Computed values

clean silver (111) surface, ordered monolayer of the phosphonic acid C6H7O3P (R-PO(OH)2 → RPO3H* + ½ H2, R = phenyl), 3.97 molecules per nm², 2 per cell
functional: BEEF-vdW on rev-vdW-DF2 geometries
remark: not checked against measurements
SAM formation energy per molecule vs the unfunctionalized surface and gas-phase precursor (negative if exothermic): -0.98 eV
substrate work function before coating: 4.67 eV

unpassivated (110) face of rutile-structured GeO₂, ordered monolayer of the thiol C10H5F17S (R-SH → RS* + H*, R = 1H,1H,2H,2H-perfluorodecyl, H* on a surface anion), 2.24 molecules per nm², 2 per cell
functional: r²SCAN+rVV10 on rev-vdW-DF2 geometries
remark: not checked against measurements; sensitive to the slab's thickness
SAM formation energy per molecule vs the unfunctionalized surface and gas-phase precursor (negative if exothermic): -2.47 eV

clean RuAl(110) surface, ordered monolayer of the thiol C11H24OS (R-SH → RS* + ½ H2, R = 11-hydroxyundecyl), 3.99 molecules per nm², 1 per cell
functional: rev-vdW-DF2
remark: not checked against measurements; r2SCAN+rVV10's magnetism here may be an artefact
SAM formation energy per molecule vs the unfunctionalized surface and gas-phase precursor (negative if exothermic): -3.14 eV
area-normalized reaction energy with respect to the uncoated substrate and the vapor (negative values favorable): -12.5 eV/nm²
substrate work function before coating: 4.97 eV

bare tetragonal SrTiO3(001), SrO-ended, ordered monolayer of the thiol C6H6S (R-SH → RS* + H*, R = phenyl, H* on a surface anion), 2.2 molecules per nm², 2 per cell
functional: rev-vdW-DF2
remark: not checked against measurements
SAM formation energy per molecule vs the unfunctionalized surface and gas-phase precursor (negative if exothermic): -2.11 eV
area-normalized reaction energy with respect to the uncoated substrate and the vapor (negative values favorable): -4.6 eV/nm²

bare β-Mo₂N(001), ordered monolayer of the amine C4H11N (R-NH2 → RNH2*, R = butyl), 5.54 molecules per nm², 1 per cell
functional: rev-vdW-DF2
remark: not checked against measurements; r2SCAN+rVV10's magnetism here may be an artefact; the uncoated surface has a lower, rebuilt form
SAM formation energy per molecule vs the unfunctionalized surface and gas-phase precursor (negative if exothermic): -1.31 eV
area-normalized reaction energy with respect to the uncoated substrate and the vapor (negative values favorable): -7.3 eV/nm²

clean tantalum (110) surface, ordered monolayer of the sulfonic acid C18H38O3S (R-SO3H → RSO3* + ½ H2, R = octadecyl), 4.35 molecules per nm², 1 per cell
functional: r²SCAN+rVV10 on rev-vdW-DF2 geometries
remark: not checked against measurements
SAM formation energy per molecule vs the unfunctionalized surface and gas-phase precursor (negative if exothermic): -4.14 eV
substrate work function before coating: 5.01 eV

clean titanium (0001) surface, ordered monolayer of the phosphonic acid C12H27O3P (R-PO(OH)2 → RPO3H* + ½ H2, R = dodecyl), 4.49 molecules per nm², 1 per cell
functional: rev-vdW-DF2
remark: not checked against measurements; r2SCAN+rVV10's magnetism here may be an artefact; without spin, though the layer may be magnetic
SAM formation energy per molecule vs the unfunctionalized surface and gas-phase precursor (negative if exothermic): -4.79 eV
area-normalized reaction energy with respect to the uncoated substrate and the vapor (negative values favorable): -21.5 eV/nm²

bare Cu(110), ordered monolayer of the thiol C12H26S (R-SH → RS* + ½ H2, R = dodecyl), 4.46 molecules per nm², 2 per cell
functional: BEEF-vdW on rev-vdW-DF2 geometries
remark: not checked against measurements; without the metal adatoms that real thiolates bind; a thicker slab binds a little more weakly
SAM formation energy per molecule vs the unfunctionalized surface and gas-phase precursor (negative if exothermic): -1.72 eV

clean tungsten (110) surface, ordered monolayer of the carboxylic acid C7H5F9O2 (R-COOH → RCOO* + ½ H2, R = 1H,1H,2H,2H-perfluorohexyl), 3.54 molecules per nm², 1 per cell
functional: BEEF-vdW on rev-vdW-DF2 geometries
remark: not checked against measurements; a carboxylate has bent over, and binds through its carbon too
SAM formation energy per molecule vs the unfunctionalized surface and gas-phase precursor (negative if exothermic): -2.10 eV

(100)-oriented germanium (2x1 reconstruction, each dimer atom passivated by one hydrogen atom), ordered monolayer of the alkene C9H10 (Ge-H* + R-CH=CH2 → Ge-CH2CH2R*, R = benzyl), 3.13 molecules per nm², 2 per cell
functional: r²SCAN+rVV10 on rev-vdW-DF2 geometries
remark: not checked against measurements
SAM formation energy per molecule vs the unfunctionalized surface and gas-phase precursor (negative if exothermic): -1.85 eV

bare Ru(0001), ordered monolayer of the carboxylic acid C8H8O2 (R-COOH → RCOO* + ½ H2, R = benzyl), 4.54 molecules per nm², 2 per cell
functional: optB88-vdW on rev-vdW-DF2 geometries
remark: not checked against measurements
SAM formation energy per molecule vs the unfunctionalized surface and gas-phase precursor (negative if exothermic): -1.89 eV

bare Ni(111), ordered monolayer of the carboxylic acid C3H6O2 (R-COOH → RCOO* + ½ H2, R = ethyl), 5.5 molecules per nm², 2 per cell
functional: r²SCAN+rVV10 on rev-vdW-DF2 geometries
remark: not checked against measurements
SAM formation energy per molecule vs the unfunctionalized surface and gas-phase precursor (negative if exothermic): -1.27 eV
substrate work function before coating: 5.02 eV